DFT results

Q: What does DFT (r2SCAN) give for Ba$_{2}$MnAlN$_{3}$ (P$\bar{1}$)?
A: The cell volume per atom is 17.0 Å³/atom.

Task: estimate the r2SCAN+rVV10 result for Zn$_{3}$InAsTe$_{3}$ (Pmm2).
Answer: calculated E$_{gap}$ 1.25 eV

Task: estimate the DFT (r2SCAN) result for Th$_{2}$Mn$_{3}$Ni$_{7}$ (P$\bar{6}$2m).
Answer: compression modulus 135 GPa

Q: What does DFT (r2SCAN) give for Er$_{2}$Mn$_{3}$Al (R$\bar{3}$m)?
A: The ΔH$_{f}$ is -0.26 eV per atom.

Task: estimate the DFT (r2SCAN) result for MnRuGa$_{6}$ (Pmn2$_{1}$).
Answer: magnetization M 0.00 μ_B/atom

Task: estimate the DFT (r2SCAN) result for LaCo$_{2}$Cu$_{3}$ (Cmmm).
Answer: energy change from FM to the most stable non-FM ordering -43 meV per magnetic atom

Task: estimate the DFT (r2SCAN) result for the LaFe$_{5}$P$_{3}$(041) surface (Cmcm).
Answer: surface energy γ 1.47 J/m²

Q: What does r2SCAN+U give for Mg$_{4}$CoFe$_{10}$O$_{20}$ (C2/c)?
A: The ρ$_{calc}$ is 4.67 g/cm³ and the signed distance to the hull of all other phases (positive above) is 3 meV atom⁻¹.

Task: estimate the r2SCAN+U result for Na$_{2}$Mn$_{3}$SiO$_{6}$ (P31m).
Answer: magnetization M 0.00 μ_B/atom

Task: estimate the r2SCAN+U result for Cu$_{4}$FeTiO$_{6}$ (Cm).
Answer: ΔH$_{f}$ -1.51 eV per atom

Task: estimate the r2SCAN+rVV10 result for Pt$_{2}$SnVSe$_{6}$ (Pm).
Answer: ΔH$_{f}$ -0.54 eV per atom

Q: What does r2SCAN+rVV10 give for TlFeTe₂ (Fdd2, no. 43)?
A: The shear modulus μ is 11 GPa and the Young's modulus is 28 GPa.

Task: estimate the r2SCAN+rVV10 result for ZnSnSiO$_{5}$ (Pcca).
Answer: cell volume per atom 12.6 Å³/atom

Q: What does r2SCAN+rVV10 give for MgSbTe (Pm)?
A: The cell volume per atom is 32.4 Å³/atom.

Task: estimate the hybrid DFT (HSE06) result for cubic Cu$_{3}$B$_{7}$O$_{13}$Br.
Answer: calculated lowest direct bandgap 3.16 eV

Q: What does r2SCAN+U give for FeSeF$_{7}$ (Cmc2$_{1}$)?
A: The ΔH$_{f}$ is -2.17 eV per atom.